Simulation summary

[r²SCAN+U] SrNiO3 in Pnma: modulus of rigidity = 51 GPa, E = 130 GPa
[r2SCAN] tetragonal intermetallic Co₈Al₇ in I4/mmm: cell volume per atom = 11.4 A^3/atom
[PBEsol] tetragonal intermetallic Ta₂₆W₃Bi in P4/mmm: density = 17.07 g/cm^3, decomposition energy (negative if stable) = 49 meV per atom, DOS at EF = 1.08 per eV per atom
[r2SCAN] rhombohedral Al₈Si₃C₉ in R-3: net spin moment = 0.00 Bohr magnetons per atom
[r²SCAN+rVV10] Mg3ZnTe4 in P-43m: modulus of rigidity = 15 GPa, E = 40 GPa
[r²SCAN+rVV10] Dion–Jacobson Ta₃Ba₂CsO₁₀: net spin moment = 0.00 Bohr magnetons per atom
[r2SCAN] orthorhombic Sn₃GeO₈ in Immm: cell volume per atom = 11.4 A^3/atom
[r²SCAN+rVV10] CsSr5N10 in Cmmm: cell volume per atom = 18.1 A^3/atom
[r²SCAN+rVV10] monoclinic Cs₂GeSe₃ in P2₁/c: ΔHf = -1.04 eV/atom
[r2SCAN] monoclinic AgLa₂SbO₆ in P2₁/c: ΔHf = -2.51 eV/atom
[a search for surface states (r²SCAN)] orthorhombic ZnBeS₂ (zinc beryllium sulfide) in Pmc2₁ (remark: may differ on a face or cut of like energy): semilocal-DFT surface bandgap = 3.60 eV
[r2SCAN] tetragonal BeTi₃Ge₄Sb₂ in P4/nmm: ΔHf = -0.40 eV/atom